Within r2SCAN+rVV10 with HSE06 band edges, ScAl3 (100) [Pm-3m] on top of BiInO3 (110) [Pna21] (remark: this method failed a lab check: a barrier's change between two metals on one substrate) is found to have a Schottky barrier height for holes of 2.72 eV. Within r2SCAN+rVV10 with HSE06 band edges, V2AlC (0001) [P63/mmc] on top of BiAlO3 (11-20) [R3c] (remark: this method failed a lab check: a barrier's change between two metals on one substrate) is found to have a Schottky barrier height for holes of 2.69 eV. NiGe (101) [Pnma] on top of Bi2Sn2O7 (110) [Fd-3m] was studied in r2SCAN+rVV10 with HSE06 band edges (remark: this method failed a lab check: a barrier's change between two metals on one substrate), where its Schottky barrier height for holes equals 2.27 eV. Within r2SCAN with HSE06 band edges, largely disordered NiTa on a ZrO2 substrate, with 7 interfacial O atoms per nm² (remark: a learned potential made the glass; doubtful) is found to have a Schottky barrier height for holes of 3.95 eV. Within r2SCAN with HSE06 band edges, crystalline Sc3Hf on a HfO2 substrate, with 2 interfacial O atoms per nm² (remark: a learned potential made the glass; doubtful) is found to have a Schottky barrier height for holes of 4.526 eV. PdSb on a ZrO2 substrate was studied in r2SCAN with HSE06 band edges (remark: a learned potential made the glass; doubtful), where its Schottky barrier height for holes equals 3.08 eV. Within r2SCAN with hybrid band edges, the 4H-SiC–Al0.7Y0.3O0.91N0.39 interface (remark: a learned potential made the glass) is found to have a hole tunneling barrier of 1.354 eV. crystalline TaTi on an Al2O3 substrate, with 2 interfacial O atoms per nm² was studied in r2SCAN with HSE06 band edges (remark: a learned potential made the glass; doubtful), where its Schottky barrier height for holes equals 4.437 eV.